First-principles data

According to r²SCAN+rVV10, the gold adatom on graphene has a d_TS(ad–C), shortest, lowest-barrier hop of 2.51 angstrom, a height above the topmost atom of the clean surface at the saddle point of the lowest-barrier hop of 2.50 angstrom, a Bader charge at the saddle point of the lowest-barrier hop of -0.07 e and a magnitude of the adatom's Hirshfeld spin moment at the transition state of the lowest-barrier hop of 0.80 Bohr magnetons.

At the r²SCAN+rVV10 level, a single Mo adatom on clean TiC(100) shows a nearest-neighbour distance to C at the preferred adsorption site of 1.95 angstrom, an adsorption height at the most stable site, measured from the clean surface's topmost atom of 1.61 angstrom, a Bader charge at the most stable site of 0.57 e and an absolute Hirshfeld spin moment of the adatom at its most stable site of 0.00 Bohr magnetons.

According to RPBE, one Mo atom coadsorbed with 0.25 monolayer of C on Co(0001) (remark: the adatom is metastable, as it's lower once it enters or rearranges the surface; the added element's arrangement is assumed) has a nearest-neighbour distance to C at the preferred adsorption site of 1.95 angstrom, an adsorption height at the most stable site, measured from the clean surface's topmost atom of 1.38 angstrom, a Bader charge at the most stable site of 1.18 e and an absolute Hirshfeld spin moment of the adatom at its most stable site of 0.51 Bohr magnetons.

According to r²SCAN+rVV10, a single Cu adatom on Ir(111) with a quarter monolayer of C (remark: the added element's arrangement is assumed) has a nearest-neighbour distance to C at the preferred adsorption site of 1.93 angstrom, an adsorption height at the most stable site, measured from the clean surface's topmost atom of 0.86 angstrom, a Bader charge at the most stable site of 0.48 e and an absolute Hirshfeld spin moment of the adatom at its most stable site of 0.00 Bohr magnetons.